DFT results

1. In2GaAlSe6 (001) [C2/c], 10.5 Å thick film: DFT-PBEsol electron affinity χ 4.69 eV
2. In2Si2O7 [C2/m], W_In, 1 of 6 replaced: SCAN+rVV10 (remark: doubtful: differences from other cells or methods may come from unequal k-meshes, smearings or other settings) maximum atom-resolved spin moment 2.214 μ_B
3. Rb2Al2Se3S [P1]: TASK lowest photon energy hν with α ≥ 10 μm⁻¹ 5.973 eV, optical reflectivity at a wavelength of 589 nm 8.515 %, real part of the complex refractive index at 589 nm 1.824, imaginary refractive index (589 nm) 0.000, real part of the complex refractive index at 193 nm 2.634, imaginary refractive index (193 nm) 0.344
4. Ta2Mn3Ge [R-3m], neutral V_Ge, calculated in a cell of 24 atoms: DFT (LDA) D(E) averaged from about 0.4 eV below to about 0.4 eV above E_F 1.246 states/eV per atom, spin polarisation of the electronic states near the Fermi level 31.27 %, net spin magnetisation per cell 8.548 μ_B, maximum atom-resolved spin moment 0.929 μ_B